Calculated properties

A (11-20)-oriented surface of Ti4SbN2S (space group #187) (slab thickness = 4.8 Å) was studied in r2SCAN, where its work function φ equals 3.8 eV.